First-principles data

Compound	Case	Functional	Nearest surface Mo distance from adsorbate H [Å]	Intra-adsorbate H–H bond length [Å]
H<sub>2</sub> on CH<sub>2</sub>CHCH<sub>2</sub>-precovered Mo(110) (1.8 CH<sub>2</sub>CHCH<sub>2</sub>/nm²)	A = 1.12 nm²	rev-vdW-DF2	1.90	0.87